crystal & case & method & remark & result \\
\hline
a-InGaZnO$_{4}$ & Zn atom (bonded to 4 O; 3.89 Å from the defect) at an O vacancy holding one H (charge +1; as H on metal; the missing O was bonded to 1 In, 1 Ga and 1 Zn; nearest metals Ga at 1.7 Å, Zn at 2.1 Å, In at 2.3 Å, Zn at 2.8 Å and Zn at 3.0 Å) & r²SCAN & such values missed their lab check; a learned potential made the glass; the sign means little, as η is near 1 & quadrupole coupling C_Q of ⁶⁷Zn -25.8 MHz; field-gradient asymmetry η 0.99 \\
amorphous phase of In-Ga-Zn-O with 1:1:2 cation stoichiometry & Zn atom (bonded to 4 O at 1.92 to 2.05 Å), pristine structure from quench run 6 & LAK on r2SCAN geometries & such values missed their lab check; a learned potential made the glass & quadrupole coupling C_Q of ⁶⁷Zn -21.7 MHz \\
amorphous phase of In-Ga-Zn-O with 2:1:2 cation stoichiometry & Zn atom (bonded to 4 O at 1.91 to 2.03 Å), pristine structure from quench run 3 & r2SCAN with semicore states & such values missed their lab check; a learned potential made the glass & quadrupole coupling C_Q of ⁶⁷Zn 8.2 MHz \\
amorphous phase of In-Ga-Zn-O with 1:1:4 cation stoichiometry & Zn atom (bonded to 4 O; 3.66 Å from the defect) at an O vacancy holding one H (charge -1; as H on metal; the missing O was bonded to 2 Ga and 1 Zn; nearest metals Ga at 1.8 Å, Zn at 1.9 Å, Ga at 2.7 Å, Ga at 3.1 Å and Ga at 3.4 Å) & r²SCAN & such values missed their lab check; a learned potential made the glass; it may ionize in a larger cell; metals trap two of the electrons, and in HSE06 such forms are almost never as stable as charge +1 & quadrupole coupling C_Q of ⁶⁷Zn 22.6 MHz; field-gradient asymmetry η 0.46 \\